Computed values

*NH2 + *O → *NH + *OH on Mo(321) by r2SCAN+rVV10//rev-vdW-DF2 (remark: not checked against measurements) -> reaction energy (each species adsorbed separately) 0.37 eV
reaction Mo((CH3)3CN)2(N(CH3)2)2(NH2)* + H* → Mo((CH3)3CN)2(N(CH3)2)(NH2)* + HN(CH3)2* on Mo/N-terminated β-Mo2N(001) by optB88-vdW//rev-vdW-DF2 (remark: this method puts whole depositions too far uphill) -> reaction energy (each species adsorbed separately) -1.87 eV
CH2C(C)C(C)CH2O* dissociation to CH2C(C)C(C)CH2* + O* on O/Ru(0001) with an initial coverage of 11.8 O atoms/nm², in-plane cell area 1.02 nm² by optB88-vdW//rev-vdW-DF2 (remark: not checked against measurements) -> reaction energy (each species adsorbed separately) -0.98 eV
amorphous SiO2 with 4.1 OH per nm², reaction O-H* + MoO2Cl2 → O-MoO2Cl* + HCl at a full inhibitor layer of 1,3-diisopropylimidazol-2-ylidene (bound by IiPr + H* → C9H17N2*; 0.7 per nm²), 1.45 nm² cell by r2SCAN+rVV10 (remark: not checked against measurements; one patch of a glass that a learned potential made; the slab has a lower form) -> reaction energy (from the separated reactants to the separated products) -0.82 eV
bare TiN(100), reaction OctSH → C8H17S* + H* (by S-H scission, with the H going to the surface's N; OctSH = 1-octanethiol), 1.78 nm² cell by RPBE//r2SCAN+rVV10 (remark: not checked against measurements) -> reaction energy (from the separated reactants to the adsorbed products) 0.58 eV
the reaction HCO* → CO* + H* on Ir(111) by optB88-vdW//rev-vdW-DF2 (remark: not checked against measurements) -> reaction energy (each species adsorbed separately) -1.07 eV
a-HfO2 with an OH site density of 6.7 sites/nm², reaction O-H* + Hf(MeCp)2Me2 → O-Hf(MeCp)Me2* + MeCpH (Hf(MeCp)2Me2 = dimethylbis(methylcyclopentadienyl)hafnium) at a full inhibitor layer of butanethiol (bound by BuSH + OH* → C4H9S* + H2O; 3.3 per nm²), A = 1.19 nm² per cell by r2SCAN+rVV10 (remark: not checked against measurements; a surface atom is drawn up, over an unknown barrier; one patch of a glass that a learned potential made; the separated products may be too high) -> reaction energy (from the separated reactants to the separated products) 1.23 eV
reaction Al(N(CH3)2)(iPr-amd)* → Al(iPr-amd)* + N(CH3)2* on Al/Co-terminated CoAl(110), iPr-amd: N,N'-diisopropylacetamidinate by r2SCAN+rVV10//rev-vdW-DF2 (remark: this method puts whole depositions too far uphill; the slab's lower magnetic state isn't used) -> reaction energy (each species adsorbed separately) -0.06 eV
the reaction BOC(CH3)(CHC(CH3)(O))* → acac* + B* on Rh(111), acac: acetylacetonate by r2SCAN+rVV10//rev-vdW-DF2 (remark: not checked against measurements; the slab's lower magnetic state isn't used) -> reaction energy (each species adsorbed separately) 0.94 eV
the reaction CN* → C* + N* on Si-terminated CoSi2(111) precovered with 16.1 Si per nm², 1.12 nm² cell by r2SCAN+rVV10//rev-vdW-DF2 (remark: not checked against measurements; the surface itself rearranges; the products may have a lower form, or attract) -> reaction energy (each species adsorbed separately) 1.40 eV
strained Si(001)-2x1:H (+1.5% in-plane, negative for compression), reaction H(g) + H* → H2(g) (abstraction by a radical) at a surface Si atom, A = 2.44 nm² per surface cell by HSE06-D3(BJ)//r2SCAN+rVV10 (remark: not checked against measurements) -> reaction energy (from the separated reactants to the separated products) -1.10 eV, reaction energy (from the separated reactants to the adsorbed products, before desorption) -1.15 eV, desorption energy of the gaseous product 0.05 eV
dissociation of adsorbed AlH(acac) into adsorbed AlH and adsorbed acac on Al/Rh-terminated RhAl(110), acac: acetylacetonate by r2SCAN+rVV10//rev-vdW-DF2 (remark: this method puts whole depositions too far uphill) -> reaction energy (each species adsorbed separately) 1.61 eV